Q: What does B2GP-PLYP-D3(BJ)//ωB97X-D3(BJ) give for the reaction V(SiH₃)Cl₃(g) → V(SiH₃)Cl₂(g) + Cl(g) (remark: not checked against measurements; spin-contaminated)?
A: The bond dissociation energy at 0 K is 3.42 eV.

Task: estimate the ωB97X-D3(BJ) result for gaseous ReO3F⁺ (doublet, cation of: fluorotrioxorhenium).
Answer: highest Hirshfeld spin population on one O atom 0.88 and Hirshfeld spin population on the F atom -0.01

Q: What does transition-state theory on HSE06-D3(BJ)//r2SCAN+rVV10 with a ωB97M-V cluster correction give for the etch step (*O)3SiF + PF5(g) → (*O)2SiF2 + *OPF4 (PF5 breaking the Si-O back bond) on OH-terminated amorphous SiO₂ (4.1 OH nm⁻²) (at the Si that starts bonded to F at 1.56, O at 1.61, O at 1.62 and O at 1.63 Å, whose 1.61 Å bond breaks, 1.45 nm² cell) (remark: r2SCAN+rVV10 missed its lab check on barriers; one patch of a glass that a learned potential made; one site of one small amorphous model; the surface is metastable, as it has a lower form)?
A: The log10 of the rate of crossing the barrier in s⁻¹ (from the gas at 1 Torr, per free site, 25 °C) is -11.2, the log10 of the rate of crossing the barrier in s⁻¹ (from the gas at 1 Torr, per free site, 250 °C) is -6.6, the log10 of the rate of crossing the barrier in s⁻¹ (from the gas at 1 Torr, per free site, 600 °C) is -4.0, the log10 of the rate constant of crossing the barrier in s⁻¹ (from the adsorbed state, 25 °C) is -11.1, the log10 of the rate constant of crossing the barrier in s⁻¹ (from the adsorbed state, 250 °C) is -1.9 and the log10 of the rate constant of crossing the barrier in s⁻¹ (from the adsorbed state, 600 °C) is 3.0.

Task: estimate the r2SCAN ΔSCF on r2SCAN+rVV10 geometries result for an O atom (in C3H5O2; bonded to C, and to Zr of the surface) of reacted EtCOOH (split into C3H5O2 (on Zr) and H (on O)) on hydroxylated (1̄11) surface of monoclinic ZrO₂ with 4.5 bridging OH groups per nm² (coverage 0.75 per nm²) (remark: not checked against measurements; other products may be lower).
Answer: core-level O 1s binding-energy shift (relative to O bonded to C in gaseous EtCOOH) -1.90 eV, initial-state part of the O 1s shift (relative to O bonded to C in gaseous EtCOOH) -0.02 eV and final-state (screening) part of the O 1s shift (relative to O bonded to C in gaseous EtCOOH) -1.88 eV

Task: estimate the r2SCAN+rVV10 result for one CO molecule in amorphous SiO₂ (OH/Si = 1/6, modeled as Si₃₆O₇₅H₆) (at one cell's lowest site, centred 3.17 Å from the nearest atom of the undisturbed glass, closest contact C to O 3.15 Å) (remark: not checked against measurements; the glass is a bond-switching model).
Answer: solution energy (from the free gas, negative if bound) -0.33 eV and zero-point correction to the solution energy 0.03 eV

Q: What does PBEsol on r2SCAN+rVV10 geometries give for a free-standing (01-11) film of 6 cation layers cut from hexagonal (P-3m1) La2O3 (indexed on a 3.9 × 3.9 × 6.1 Å cell, at -2% biaxial strain, bare) (remark: not checked against measurements)?
A: The surface energy (mean of both faces, relative to the equally strained crystal) is 0.69 J/m², the energy relative to the bulk hexagonal (P-3m1) phase without strain is 192.9 meV per cation, the energy of the equally strained crystal that it was cut from relative to the bulk hexagonal (P-3m1) phase without strain is 4.5 meV per cation and the magnitude of the difference between its faces' vacuum levels is 0.00 eV.

Task: estimate the HSE06 ΔSCF on r2SCAN geometries result for an O atom (of a hydroxyl; neighbours Ga at 1.84 Å (which has 4 O), Ga at 1.99 Å (3 O); H at 1.017 Å; 1.02 Å from the defect) at interstitial H (charge -1; as a hydroxyl; nearest metals Ga at 2.4 Å, Ga at 2.4 Å, Zn at 2.5 Å, In at 3.1 Å and In at 3.2 Å) in a-InGaZnO₄ cooled at a rate of 3 × 10¹² K/s (remark: a learned potential made the glass; metals trap two of the electrons, and in HSE06 such forms are almost never as stable as charge +1; includes a lasting rearrangement of the glass; without the cell's charged background, about 0.2 eV higher per unit of positive charge).
Answer: core-level O 1s binding-energy shift (relative to its element's mean in the defect-free film) 0.96 eV

Q: What does r2SCAN+rVV10 give for wz-GaN:Mg,Zr with 25% Mg and 25% Zr as percentages of all cation sites (stress-free, one quasi-random Ga24Mg12Zr12N48 cell)?
A: The density is 5.122 g/cm³, the effective polar phonon frequency (perpendicular to c) is 523 cm-1 and the effective polar phonon frequency (along c) is 405 cm-1.

Task: estimate the DFT (r2SCAN) result for GaN (P6₃mc, #186) (wurtzite structure, in shear on (0001) along [1-100], other stresses relaxed) (remark: on a k-mesh that may miss the band edges).
Answer: calculated band gap (at 0% shear strain) 2.31 eV, calculated band gap (at 1.4% shear strain) 2.28 eV, calculated band gap (at 3.5% shear strain) 2.21 eV, calculated band gap (at 7% shear strain) 2.08 eV, calculated band gap (at 10.5% shear strain) 1.94 eV and calculated band gap (at 14% shear strain) 1.80 eV

Task: estimate the scalar-relativistic r2SCAN result for a neutral Fe atom interacting with a neutral Br atom in vacuum (lowest electronic state found).
Answer: highest occupied orbital energy (0.6 Å apart) -4.47 eV, highest occupied orbital energy (0.7 Å apart) -5.21 eV, highest occupied orbital energy (0.8 Å apart) -5.53 eV, highest occupied orbital energy (0.9 Å apart) -5.03 eV, highest occupied orbital energy (1 Å apart) -4.72 eV and highest occupied orbital energy (1.1 Å apart) -4.53 eV

Task: estimate the HISS result for a stack of SiO2 on 3C-SiC(001) (interface 1) (remark: one small model of the interface; the same calculation in HSE06 missed its lab check).
Answer: valence band offset (VBM of 3C-SiC less that of amorphous SiO2) 2.45 eV and conduction band offset (CBM of amorphous SiO2 less that of 3C-SiC) 3.34 eV

Task: estimate the DFT (PBEsol) result for tetragonal (P42/nmc) HfO2 with Sn on 3.12% of the cation sites and uncompensated vacancies on 3.12% of the O sites (stress-free, one quasi-random Hf31SnO62 cell) (remark: not checked against measurements; the tetragonal cell is distorted, and is tetragonal only on average; the cell is held, and may deform if free; the atoms moved further after the cell was relaxed, which leaves some stress).
Answer: mean optical permittivity 5.43

Task: estimate the r2SCAN on r2SCAN+rVV10 geometries result for intact adsorbed AlEt3 on bare α-Al2O3(0001) (coverage 0.73 per nm²) (remark: at best metastable, as a reacted form is lower).
Answer: shift of the vacuum level by the adsorbate (relative to the adsorbate-free surface) -0.20 eV

Q: What does r2SCAN+rVV10//rev-vdW-DF2 give for CCN(ads) → C2(ads) + N(ads) on the Ir(111) surface (remark: not checked against measurements)?
A: The reaction energy (each species adsorbed separately) is 0.36 eV.

Q: What does LAK give for V_O in TiN(111)/o-Hf₀.₅Zr₀.₅O₂/TiN(111) with 5.6 excess O/nm² (8.9 Å from the electrode's outer plane at interface 1, in the orthorhombic Hf0.5Zr0.5O2, at a site bonded to 2 Hf + 2 Zr, 6.3×10¹³ per cm²) (remark: one site in one model; the oxide holds a little charge at the Fermi level)?
A: The charge state at the electrode's Fermi level is 0.00 e.

Q: What does r2SCAN+rVV10 give for Sn (single atom) / free-standing 1L h-BN with divacancy (remark: this method missed its lab check)?
A: The binding energy (at its deepest site, against the free atom, positive if bound) is 6.85 eV, the energy relative to the free atom (at the transition state for passing through) is -5.57 eV, the energy relative to bulk Sn (at its deepest site) is -3.46 eV, the energy relative to bulk Sn (at the transition state for passing through) is -2.18 eV, the energy relative to an adatom on the pristine sheet (at its deepest site) is -6.29 eV and the energy relative to an adatom on the pristine sheet (at the transition state for passing through) is -5.02 eV.